crystal, system, functional, remark, nuclear quadrupole interaction constant C_Q(¹¹⁵In) [MHz]
low-density a-InGaZnO4 model with ρ = 5.53 g·cm⁻³, "In atom (bonded to 4 O; to 5 O without the defect; 2.89 Å from the defect) at interstitial H (charge -1; as a hydroxyl; nearest metals Zn at 2.4 Å, Zn at 2.4 Å, Ga at 2.5 Å, In at 2.9 Å and Ga at 2.9 Å)", HSE06 on r2SCAN geometries, "such values missed their lab check, which had only other elements; a learned potential made the glass; metals trap two of the electrons, and in HSE06 such forms are almost never as stable as charge +1; includes a lasting rearrangement of the glass", 307